monoclinic ScOF was studied in a photodiode's simulation (drift-diffusion, with HSE06's gap and AMSET on r²SCAN's bands), where its quantum efficiency at 193 nm equals 0.00 %. F6 La1 Li1 Sr1 [P3] (wavelength: 193, thickness: 1000, diameter: 30, bias: 2, gap: HSE06, bands: hse06) was studied in a photodiode's simulation (drift-diffusion, with HSE06's gap and carriers and r²SCAN's spectrum), where its quantum efficiency at 193 nm equals 0.00 % and its bandwidth-efficiency product equals 0.00 GHz. Al2 Ca1 Ge2 O8 [P3̄] was studied in a photodiode's simulation (drift-diffusion, with HSE06's gap and AMSET on r²SCAN's bands), where its quantum efficiency at 193 nm equals 97 %. barium tetragermanate-type BaSi₄O₉ [P321] (wavelength: 193, thickness: 2000, diameter: 50, bias: 3, gap: HSE06, bands: semilocal, hole mobility: 1.3) was studied in a photodiode's simulation (drift-diffusion from r²SCAN and HSE06, with an input set by hand) (remark: with an input set by hand), where its quantum efficiency at 193 nm equals 0.00 % and its bandwidth-efficiency product equals 0.00 GHz.